Calculated properties

Within r2SCAN+rVV10, a surface O atom (bonded to 2 Zr, and to Hf of the adsorbate; 0.1 Å above the adsorbate-free surface's top heavy atom) beside intact adsorbed HfI4 on pristine monoclinic ZrO2(-111) (surface coverage 0.75 nm⁻²) is found to have a shortest O–Zr bond of 2.20 Å, a longest O-Zr bond distance of 2.22 Å and a length of the O-Hf bond to the adsorbed species of 1.97 Å.